Relaxed structures from a DFT study of the recoil ejection of F from the surface of initially bare Ge(100), with buckled dimers (p(2×2)), then modified (added F: 7.8 per nm²)

They can include metastable forms, forms that only their symmetry keeps from distorting, and reference structures, such as a clean host or a free molecule. Many lattices were held, and may come from another functional. Learned potentials proposed many of the starting structures, and made any amorphous part.

A slab (10 F, 56 Ge and 16 H atoms), relaxed in r2SCAN with the first 32 atoms held:
82
Lattice="11.3135 0 0 0 11.3135 0 0 0 24.9" pbc="T T F"
H 3.683 0.842 2.007
H 9.322 0.855 2
H 4.815 1.974 2.007
H 10.459 1.992 2
H 0.855 3.665 2
H 6.498 3.683 2.007
H 1.992 4.802 2
H 7.63 4.815 2.007
H 3.665 6.511 2
H 9.34 6.498 2.007
H 4.802 7.649 2
H 10.472 7.63 2.007
H 0.842 9.34 2.007
H 6.511 9.322 2
H 1.974 10.472 2.007
H 7.649 10.459 2
Ge 2.828 0 2.938
Ge 8.485 0 2.938
Ge 0 2.828 2.938
Ge 5.657 2.828 2.938
Ge 2.828 5.657 2.938
Ge 8.485 5.657 2.938
Ge 0 8.485 2.938
Ge 5.657 8.485 2.938
Ge 1.414 1.414 4.353
Ge 7.071 1.414 4.353
Ge 4.243 4.243 4.353
Ge 9.899 4.243 4.353
Ge 1.414 7.071 4.353
Ge 7.071 7.071 4.353
Ge 4.243 9.899 4.353
Ge 9.899 9.899 4.353
Ge 5.649 0.006 5.757
Ge 11.296 0.015 5.769
Ge 2.826 2.83 5.758
Ge 8.506 2.81 5.774
Ge 0.003 5.654 5.756
Ge 5.635 5.682 5.774
Ge 2.855 8.457 5.78
Ge 8.477 8.492 5.755
Ge 7.061 4.24 7.12
Ge 9.897 7.075 7.148
Ge 1.424 9.909 7.121
Ge 4.237 1.415 7.166
Ge 1.421 4.251 7.178
Ge 7.054 9.896 7.174
Ge 9.908 1.415 7.263
Ge 4.243 7.061 7.292
Ge 5.656 2.862 8.545
Ge 8.463 5.643 8.527
Ge 0.01 8.513 8.522
Ge 2.797 11.311 8.556
Ge 8.43 11.29 8.643
Ge 0.076 2.835 8.657
Ge 2.818 5.58 8.693
Ge 5.685 8.537 8.685
Ge 6.92 1.359 10.014
Ge 9.937 4.312 9.981
Ge 1.333 7.063 9.994
Ge 7.146 7.067 10.038
Ge 9.872 9.837 10.008
Ge 4.276 10.05 10.05
Ge 1.647 1.557 10.078
Ge 4.139 4.009 10.101
F 4.235 7.077 11.098
Ge 8.33 2.949 11.193
Ge 0.17 11.253 11.168
Ge 5.572 5.635 11.251
Ge 10.805 6.168 11.315
Ge 9.019 7.957 11.337
Ge 2.858 8.48 11.26
Ge 4.99 0.675 11.399
F 1.379 9.958 11.702
F 7.136 4.221 11.772
Ge 3.186 2.476 11.875
F 10.924 0.393 12.759
F 8.883 2.43 12.763
F 5.662 0.043 12.908
F 0.001 5.663 12.921
F 5.449 5.752 12.984
F 2.927 8.324 12.989
F 8.594 8.383 12.984
